According to PBEsol, trigonal RhMgTlI6 (space group P312) has a calculated smallest direct gap of 1.244 eV. According to TASK, rhombohedral HgZn6S6Se (space group R3m) has a calculated smallest direct gap of 2.058 eV. At the HSE06+D3(BJ) level, monoclinic Mo2ZrO8 (space group C2/m) shows a calculated smallest direct gap of 4.750 eV. According to LDA, cubic AlAuHf (space group F-43m) has a calculated smallest direct gap of 0.661 eV.